Task: estimate the DFT-r2SCAN result for GaMoO6Y [No. 163].
Answer: theoretical density 5.34 g/cm^3, energy above the lowest-energy combination of other phases 98 meV/atom and E_coh 5.87 eV per atom

Q: What does r²SCAN+rVV10 give for GeNi3S5 [No. 19]?
A: The theoretical density is 5.03 g/cm^3, the energy above the lowest-energy combination of other phases is 76 meV/atom and the E_coh is 4.20 eV per atom.

Task: estimate the DFT-r2SCAN result for Cu8Si25 [No. 166] (spin-restricted).
Answer: theoretical density 3.45 g/cm^3, E_coh 4.41 eV per atom and density of states at the Fermi level 0.098 per eV per atom

Task: estimate the r²SCAN+U result for Mg2HfV2O6 [Pnma].
Answer: theoretical density 5.98 g/cm^3 and energy above the lowest-energy combination of other phases 64 meV/atom

Q: What does DFT-r2SCAN give for Rh4SbTe3 [No. 63]?
A: The theoretical density is 9.62 g/cm^3, the energy above the lowest-energy combination of other phases is 45 meV/atom, the E_coh is 4.27 eV per atom and the density of states at the Fermi level is 0.53 per eV per atom.

Task: estimate the DFT-r2SCAN result for HfMnMo2 [No. 129].
Answer: theoretical density 10.66 g/cm^3, energy above the lowest-energy combination of other phases 81 meV/atom, E_coh 5.27 eV per atom and density of states at the Fermi level 0.50 per eV per atom

Q: What does r²SCAN+rVV10 give for As2LaTi [No. 63]?
A: The theoretical density is 6.00 g/cm^3, the energy above the lowest-energy combination of other phases is 330 meV/atom, the E_coh is 4.95 eV per atom and the density of states at the Fermi level is 0.10 per eV per atom.

Q: What does r²SCAN+rVV10 give for In2O4Sn [No. 14]?
A: The theoretical density is 6.66 g/cm^3, the energy above the lowest-energy combination of other phases is 46 meV/atom and the E_coh is 4.62 eV per atom.